Computed values

When Zr5N6 (R-3m) is calculated with r²SCAN, the ΔE_f is -1.7 eV per atom.

We ran r²SCAN on Sr2InPaO6 (P21/c) and found that its total magnetic moment per atom is 0.0 μB/atom.

When Ti4C2O (C2/m) is calculated with r²SCAN, the total magnetic moment per atom is 0.0 μB/atom.

When ScHf3N4 (P-3m1) is calculated with r²SCAN, the ΔE_f is -2.0 eV per atom.